- WSi$_{2}$ [No. 139], randomly placed Si atoms on W sites, c = 12.2/100 per lattice site, or 37% relative to W sites only: PBEsol (remark: the lattice partly rebuilt itself on relaxing) typical nearest-neighbour W–W separation 3.18 Å, typical separation of W from its nearest Si neighbour 2.56 Å, typical nearest-neighbour Si–Si separation 2.47 Å